First-principles data

| compound | space group | system | theory | result |
|---|---|---|---|---|
| ScY₃O₆ | R3 | temperature: 300 | r²SCAN+rVV10 | phonon thermal conductivity along the c axis at 300 K from r2SCAN Boltzmann transport calculations 8.74 W/(m K) |
| Sn₃InY₂ | Cmmm | - | Ziman's formula (on r²SCAN's electron-phonon coupling, with PBEsol's spin-orbit correction) | relative increase in electron-phonon resistivity with temperature at 300 K in r²SCAN (spin-orbit correction included, if any) 0.345 % per K |
| IrBa₃N₃ | P6₃/m | - | r²SCAN, with independent particles | extinction coefficient k of the film at 193 nm 1.15; refractive index n of the film at 193 nm 1.93 |
| MgZnGa2 | Pnma | - | r²SCAN | r2SCAN electron-phonon resistivity at 300 K in the lowest-resistivity direction 13.66 μΩ·cm |
| CdCN2 | R-3m | - | r²SCAN, of the electrons alone, at long wavelengths | birefringence δ 0.648; index of refraction 2.035 |
| Ba2LaPt | P4/nmm | - | r²SCAN+rVV10 | cell volume per atom 44.9 Å3/atom |
| Hf5N2 | R-3m | - | r²SCAN | ΔE_f -1.14 eV/atom |
| Ru₅Ta | P6̄2m | - | r²SCAN | ΔE_f -0.10 eV/atom |